At the LDA+SOC level, Ba$_2$SeF$_2$ (I4/mmm, tetragonal) shows a theoretical direct gap E$_g$,dir of 2.538 eV. At the HSE06 level, Cd$_3$Zn$_2$Se$_3$STe (Cm, monoclinic) shows an atomic volume of 26.8 A^3/atom. At the r2SCAN level, Mg$_2$SnSiN$_4$ (I$\bar{4}$2m, tetragonal) (uniaxial [100] strain of -3%) shows an atomic volume of 12.0 A^3/atom. According to rVV10, Ti$_2$Sn$_3$S$_7$Se$_3$ (P3m1, trigonal) (uniaxial [11$\bar{2}$0] strain of -0.75%) has an atomic volume of 23.0 A^3/atom.